The (0001) surface of Cr3Fe in R-3m (4.8 Å film) was studied in DFT (r2SCAN) (remark: doubtful), where its surface formation energy equals 2.96 J/m2.
Within DFT-LDA, a (10-10) slab of AcOH in R-3m, #166 (slab thickness = 4.8 Å) (remark: doubtful: it includes the strain energy of another functional's geometry) is found to have a surface formation energy of 1.21 J/m2.
Within HSE12, a (110) slab of MgTiIrAl in F-43m, #216 (slab thickness = 4.4 Å) (remark: doubtful: it includes the strain energy of another functional's geometry) is found to have a surface formation energy of 1.75 J/m2.
The (100) surface of Mg5Zn4 in I4/mmm (8.7 Å film) was studied in PET-MAD-S 1.6 (machine-learned potential), where its surface formation energy equals 0.78 J/m2.
The (11-20) surface of BeZn4S5 in R3m (5.6 Å film) was studied in hybrid DFT (HSE06), where its surface formation energy equals 0.48 J/m2.
Within HISS, a (110) slab of Ti5WCo4 in P4/mmm, #123 (slab thickness = 8.5 Å) (remark: doubtful: it includes the strain energy of another functional's geometry) is found to have a surface formation energy of 2.20 J/m2.
A (100) slab of SrAu2Al2 in P4/nmm, #129 (slab thickness = 8.9 Å) was studied in N12 (remark: doubtful: it includes the strain energy of another functional's geometry), where its surface formation energy equals 1.01 J/m2.
A (100) slab of Pb4S2SeTe in C2/m, #12 (slab thickness = 21.1 Å) was studied in DFT-LDA (remark: doubtful: it includes the strain energy of another functional's geometry), where its surface formation energy equals 0.70 J/m2.
Within SevenNet-0 (machine-learned potential), a (100) slab of ZrCu2Si2 in I4/mmm, #139 (slab thickness = 11.2 Å) is found to have a surface formation energy of 1.50 J/m2.
Within hybrid DFT (HSE06), a (001) slab of ZrCo4P2 in P4_2/mnm, #136 (slab thickness = 3.5 Å) (remark: doubtful: it includes the strain energy of another functional's geometry) is found to have a surface formation energy of 2.01 J/m2.
A (11-20) slab of YNi4ZnSn2 in R-3m, #166 (slab thickness = 8.4 Å) was studied in DFT (PBEsol), where its surface formation energy equals 1.43 J/m2.
A (101) slab of ThAsS in P4/nmm, #129 (slab thickness = 14.3 Å) was studied in PET-OMat-S (machine-learned potential), where its surface formation energy equals 0.77 J/m2.